First-principles data

With HSE06 hybrid DFT, we obtain for an O vacancy near the interface of amorphous HfO2 on amorphous Al2O3 (1.9 Å into the amorphous Al2O3 from interface 2, at a site bonded to 3 Al + 1 Hf) (remark: one site in one model; a metastable level; not converged with the cell's size; this method missed its lab check) a transition level above valence band of amorphous HfO2 (+1/0) of 3.08 eV, a transition level below conduction band of amorphous HfO2 (+1/0) of 2.48 eV, a transition level above valence band of amorphous Al2O3 (+1/0) of 2.91 eV and a transition level below conduction band of amorphous Al2O3 (+1/0) of 2.53 eV.
With B2GP-PLYP-D3(BJ)//ωB97X-D3(BJ), we obtain for the gas-phase dissociative ionization e⁻ + Ni(CO)3(N2) → Ni(CO)2(N2) + CO⁺ + 2 e⁻ (remark: not checked against measurements) a thermochemical threshold energy at 0 K of 15.54 eV.
With HSE06+rVV10 on r²SCAN+rVV10 geometries, we obtain for single Co adatom on a free-standing pristine hexagonal SiO2 bilayer (remark: not checked against measurements) a barrier to pass through the sheet from where it lands of 0.00 eV and a barrier to pass through the sheet from its deepest site of 0.06 eV.
Calculations on the V_Si–F complex in CoSi (P2_13, No. 198) (F neighbouring 6 Co and 3 Si, vacancy creation included, F from HF precursor giving off H2, Si removed to its elemental phase) with RPBE on rescaled r²SCAN geometries (remark: not checked against measurements) yield a solution energy (without zero-point energy) of 5.01 eV and a solution energy (with zero-point energy from r2SCAN) of 4.93 eV.
Calculations on the aqueous cleavage of the P-O bond of [PH(O)(OH)-OPH(O)2]⁻ by water (3 additional explicit water molecules, pure water, direct pathway without an adduct) with ωB97M-V/SMD//B3LYP-D4 (remark: this method missed its lab check; the change with temperature is unreliable) yield a Gibbs energy barrier at 80 °C (largest rise from the reactants or any minimum reached first) of 98.7 kJ/mol, a log10 of the Eyring rate per bond in s⁻¹ (80 °C, in pure water) of -1.7, a Gibbs energy barrier at 160 °C (largest rise from the reactants or any minimum reached first) of 111.3 kJ/mol and a log10 of the Eyring rate per bond in s⁻¹ (160 °C, in pure water) of -0.5.
Calculations on gaseous GeCl3(OMe) (name: trichloro(methoxy)germane) with ωB97M-V//ωB97X-D3(BJ) yield a O 2p share of the orbital emptied by vertical ionization of 71 %, a H 1s share of the orbital emptied by vertical ionization of 13 %, a Cl 3p share of the orbital emptied by vertical ionization of 8 %, a C 2p share of the orbital emptied by vertical ionization of 6 % and a root-mean-square radius of the orbital emptied by vertical ionization of 1.5 Å.
With r²SCAN+rVV10, we obtain for the 10-cation-layer free-standing (11-20) slab of hexagonal wurtzite GaN (P63mc) (H2O coverage of 4 per 29 Å² on each side) (remark: not checked against measurements) a surface stress along the cell's 5.19 Å edge (positive if tensile) of -0.42 N/m, a surface stress perpendicular to the cell's 5.19 Å edge (positive if tensile) of 1.69 N/m and a magnitude of the shear surface stress along the cell's 5.19 Å edge of 0.00 N/m.
With DFT (PBEsol), we obtain for a coherently strained V film on a WS2 monolayer (remark: the same calculation in r2SCAN+rVV10 missed its lab check on wetting) an energy per atom to add monolayer 1 from the unstrained bulk metal (negative if it wets) of 1.74 eV, an energy per atom to add monolayer 2 from the unstrained bulk metal of 0.37 eV, an energy per atom to add monolayer 3 from the unstrained bulk metal of 0.47 eV and a change in surface energy from the first monolayer, against the bulk metal of 3.26 J/m².
With HSE06 on r²SCAN geometries, we obtain for an O atom (bonded to 1 In, 1 Ga and 2 Zn at 1.91 to 2.17 Å) in low-density amorphous InGaZnO4 (4.75 g/cm³) (defect-free quenched configuration #4) (remark: such values missed their lab check; a learned potential made the glass) a quadrupole coupling C_Q of ¹⁷O of 3.38 MHz.
With r²SCAN+rVV10, we obtain for a surface Ti atom (bonded to 8 Si, and to Co of the adsorbate; level with the adsorbate-free surface's top heavy atom) beside reacted CoCp(CO)2 (split into C5H5Co (on Si and Ti), CO (on Ti) and CO (on Si and Ti)) on clean C54-TiSi2(001) slab (adsorbed at an areal density of 0.64/nm²) (remark: the thin slab distorts; the surface is metastable, as it has a lower form; other products may be lower) a shortest bond length Ti-Si of 2.54 Å, a longest bond length Ti-Si of 2.86 Å and a bond length Ti-Co (to the adsorbate) of 2.53 Å.
Calculations on Ta(NMe2)5 adsorbed on bare α-Al2O3(0001) (0.73 intact molecules per nm²) with rev-vdW-DF2//r²SCAN+rVV10 (remark: not checked against measurements; partly dissociated, with a bond stretched by over 18%; at best metastable, as a reacted form is lower in r2SCAN+rVV10) yield an adsorption energy (negative if bound) of -2.30 eV.
With ωB97X-D3(BJ), we obtain for the reactant complex of the gas-phase reaction MoO2Br2 + Si(NH2)(OSiH3)3 → MoO2(NHSi(OSiH3)3)Br + HBr (singlet; second reactant: a molecular model of an amino group on oxide; surface modeled: silicon oxynitride) a H-Br distance (bond that the reaction forms) of 2.77 Å and a H-Br Mayer bond order (bond that the reaction forms) of 0.00.
Calculations on Cu occupying an interstitial site at a (6,2) double Shockley fault lying in the (0001) plane of SiC (P6_3mc, No. 186) (4H crystal, Zhdanov numbers ordered toward the Si face, Q = +1, vs. the same defect at its minimum-energy bulk position on the energetically favored side of the polar fault) with HSE06 on r²SCAN geometries (VASP) (remark: not checked against measurements; uncertain by about 0.01 eV from the potential step across the fault) yield a site energy (2.2 Å from the fault's middle towards the anion face, beside 4 C) of 0.052 eV and a site energy (4.7 Å from the fault's middle towards the anion face, beside 4 C) of 0.006 eV.
With transition-state theory on RPBE//r²SCAN+rVV10, we obtain for the reaction CH3(g) + H* → CH4(g) (abstraction by a radical) at a surface C atom on H-covered diamond(111) (in-plane supercell area 0.88 nm²) (remark: r2SCAN+rVV10 missed its lab check on barriers) a log10 of the rate of crossing the barrier in s⁻¹ (from the gas at 1 Torr, per free site, 700 °C) of 1.2, a log10 of the rate of crossing the barrier in s⁻¹ (from the gas at 1 Torr, per free site, 900 °C) of 1.8 and a log10 of the rate of crossing the barrier in s⁻¹ (from the gas at 1 Torr, per free site, 1100 °C) of 2.2.
Calculations on the dissociation step *Al(CH2CHCH2)(CH3) → *Al(CH3) + *CH2CHCH2 on the (110) facet of NiAl terminated by both Al and Ni with r²SCAN+rVV10//rev-vdW-DF2 (remark: this method puts whole depositions too far uphill) yield a reaction energy (each species adsorbed separately) of -0.10 eV.
Calculations on MoCl5 adsorbed on a full inhibitor layer of aniline (bound by aniline → aniline*; 1.8 per nm²), less one molecule per cell, on clean Pt(111) (in-plane cell area 1.67 nm²) with transition-state theory on optB88-vdW//r²SCAN+rVV10 (remark: not checked against measurements; with estimated vibrations) yield a Arrhenius activation energy of molecular desorption (400 °C) of 2.95 eV, a log10 of the rate constant of molecular desorption in s⁻¹ (250 °C) of -10.3, a log10 of the rate constant of molecular desorption in s⁻¹ (400 °C) of -3.9 and a log10 of the rate constant of molecular desorption in s⁻¹ (550 °C) of 0.1.